DFT results

compound, space group, theory, G-modulus [GPa], Young's modulus (Y) [GPa], Poisson's ratio (μ), mass per unit volume [g/cm3], bulk modulus −V(∂P/∂V) [GPa], universal elastic anisotropy (A_U)
Mg5Ag, Cm, r²SCAN, 26.6, 66.8, 0.26, 3.04, 45.9, 0.43
monoclinic KCrF3, -, r2SCAN+U, 19.8, 53.1, 0.34, 3.38, 54.6, 0.83